Computed values

formula	system	theory	remark	BE(C 1s) relative to E_vac of the surface prior to adsorption (single-line experimental calibration) [eV]
α-cristobalite SiO2(101) with 4.9 single silanols per nm²	C atom (in C16H36MgN4; bonded to H, N and 2 C; one of 4 alike) of reacted bis(N,N'-diisopropylacetamidinato)magnesium (turned into C16H36MgN4 (with H2 from the slab, on O)), coverage 0.61 per nm²	PBEsol ΔSCF on r2SCAN+rVV10 geometries	its lab check passed, but had no case like this; other products may be lower	291.91